Computed values

| compound | space group | method | result |
|---|---|---|---|
| Rb2CaNpO6 | Fm-3m, No. 225 | DFT-r2SCAN | 4p-projected electron count per Rb site in the occupied bands 5.9; barycentre of the filled part of the Rb 4p band referenced to the Fermi energy -8.81 eV; 6d-projected electron count per Np site in the occupied bands 1.8; barycentre of the filled part of the Np 6d band referenced to the Fermi energy -3.06 eV; 5f-projected electron count per Np site in the occupied bands 3.6; barycentre of the filled part of the Np 5f band referenced to the Fermi energy -2.13 eV |
| Au2InAl2 | P6_3/mmc, No. 194 | DFT-r2SCAN | 5d-projected electron count per Au site in the occupied bands 9.5; barycentre of the filled part of the Au 5d band referenced to the Fermi energy -5.73 eV; 5s-projected electron count per In site in the occupied bands 1.3; barycentre of the filled part of the In 5s band referenced to the Fermi energy -5.42 eV; 5p-projected electron count per In site in the occupied bands 2.2; barycentre of the filled part of the In 5p band referenced to the Fermi energy -3.34 eV |
| Na2ZnPtO4 | P2/m | DFT-r2SCAN | 3d-projected electron count per Zn site in the occupied bands 9.9; Zn 3d-band center vs. VBM (occupied states) -4.99 eV; 5d-projected electron count per Pt site in the occupied bands 7.7; Pt 5d-band center vs. VBM (occupied states) -4.26 eV; 2p-projected electron count per O site in the occupied bands 5.1; O 2p-band center vs. VBM (occupied states) -3.75 eV |
| Co2Ni3Pd | R-3m, No. 166 | DFT-r2SCAN | 3d-projected electron count per Co site in the occupied bands 7.7; barycentre of the filled part of the Co 3d band referenced to the Fermi energy -2.99 eV; 3d-projected electron count per Ni site in the occupied bands 8.8; barycentre of the filled part of the Ni 3d band referenced to the Fermi energy -2.26 eV; 4d-projected electron count per Pd site in the occupied bands 9.3; barycentre of the filled part of the Pd 4d band referenced to the Fermi energy -3.91 eV |
| Na2(H2SeO3)(SeO4)·H2O | Cmc2_1, No. 36 | DFT-r2SCAN | 1s-projected electron count per H site in the occupied bands 0.4; H 1s-band center vs. VBM (occupied states) -6.38 eV; 4p-projected electron count per Se site in the occupied bands 1.8; Se 4p-band center vs. VBM (occupied states) -4.81 eV; 2p-projected electron count per O site in the occupied bands 4.9; O 2p-band center vs. VBM (occupied states) -2.46 eV |
| TbRhIn5 | P4/mmm | DFT-r2SCAN | 5d-projected electron count per Tb site in the occupied bands 2.5; barycentre of the filled part of the Tb 5d band referenced to the Fermi energy -2.48 eV; 4d-projected electron count per Rh site in the occupied bands 8.5; barycentre of the filled part of the Rh 4d band referenced to the Fermi energy -2.58 eV; 5s-projected electron count per In site in the occupied bands 1.1; barycentre of the filled part of the In 5s band referenced to the Fermi energy -5.96 eV |
| Sc2RhGe3 | Cm, No. 8 | DFT-r2SCAN | 4p-projected electron count per Ge site in the occupied bands 2.9; barycentre of the filled part of the Ge 4p band referenced to the Fermi energy -3.66 eV |
| IrPtSi4 | I4_1/amd, No. 141 | DFT-r2SCAN | 5d-projected electron count per Ir site in the occupied bands 8.1; barycentre of the filled part of the Ir 5d band referenced to the Fermi energy -4.21 eV; 5d-projected electron count per Pt site in the occupied bands 8.9; barycentre of the filled part of the Pt 5d band referenced to the Fermi energy -5.25 eV; 3p-projected electron count per Si site in the occupied bands 2.7; barycentre of the filled part of the Si 3p band referenced to the Fermi energy -4.81 eV |
| Na2GeOsO6 | P1, No. 1 | DFT-r2SCAN | 4s-projected electron count per Ge site in the occupied bands 0.6; Ge 4s-band center vs. VBM (occupied states) -8.11 eV; 4p-projected electron count per Ge site in the occupied bands 0.9; Ge 4p-band center vs. VBM (occupied states) -5.65 eV; 5d-projected electron count per Os site in the occupied bands 5.0; Os 5d-band center vs. VBM (occupied states) -5.19 eV |
| InAlCr2O6 | R3, No. 146 | r2SCAN+U | 5s-projected electron count per In site in the occupied bands 0.5; In 5s-band center vs. VBM (occupied states) -5.80 eV; 5p-projected electron count per In site in the occupied bands 0.7; In 5p-band center vs. VBM (occupied states) -4.39 eV; 3p-projected electron count per Al site in the occupied bands 0.6; Al 3p-band center vs. VBM (occupied states) -4.46 eV |
| Y3IrSn3 | C2/m, No. 12 | DFT-r2SCAN | 4d-projected electron count per Y site in the occupied bands 2.1; barycentre of the filled part of the Y 4d band referenced to the Fermi energy -2.07 eV; 5d-projected electron count per Ir site in the occupied bands 8.2; barycentre of the filled part of the Ir 5d band referenced to the Fermi energy -2.56 eV; 5s-projected electron count per Sn site in the occupied bands 1.3; barycentre of the filled part of the Sn 5s band referenced to the Fermi energy -7.83 eV |
| SbTe3 | Pmmm, No. 47 | r2SCAN+rVV10 | 5p-projected electron count per Te site in the occupied bands 4.0; barycentre of the filled part of the Te 5p band referenced to the Fermi energy -3.16 eV |
| Fe2VSe4 | Cm, No. 8 | r2SCAN+rVV10 | 3d-projected electron count per Fe site in the occupied bands 6.5; barycentre of the filled part of the Fe 3d band referenced to the Fermi energy -3.45 eV; 3d-projected electron count per V site in the occupied bands 3.9; barycentre of the filled part of the V 3d band referenced to the Fermi energy -2.18 eV; 4p-projected electron count per Se site in the occupied bands 4.5; barycentre of the filled part of the Se 4p band referenced to the Fermi energy -3.52 eV |
| C16H15F6N2P | P-1, No. 2 | r2SCAN+rVV10 | 2p-projected electron count per C site in the occupied bands 2.8; C 2p-band center vs. VBM (occupied states) -4.34 eV; 1s-projected electron count per H site in the occupied bands 0.7; H 1s-band center vs. VBM (occupied states) -5.55 eV; 3p-projected electron count per P site in the occupied bands 0.8; P 3p-band center vs. VBM (occupied states) -7.75 eV |
| Ba3InCl3F6 | P6_3/m, No. 176 | DFT-r2SCAN | 5p-projected electron count per Ba site in the occupied bands 6.0; Ba 5p-band center vs. VBM (occupied states) -9.90 eV; 5s-projected electron count per In site in the occupied bands 0.5; In 5s-band center vs. VBM (occupied states) -5.44 eV; 5p-projected electron count per In site in the occupied bands 0.6; In 5p-band center vs. VBM (occupied states) -3.92 eV |
| Y7GeS5 | Cmcm, No. 63 | DFT-r2SCAN | 4d-projected electron count per Y site in the occupied bands 2.1; 4s-projected electron count per Ge site in the occupied bands 1.4; barycentre of the filled part of the Ge 4s band referenced to the Fermi energy -8.46 eV; 4p-projected electron count per Ge site in the occupied bands 3.2; barycentre of the filled part of the Ge 4p band referenced to the Fermi energy -2.24 eV; 3p-projected electron count per S site in the occupied bands 4.6 |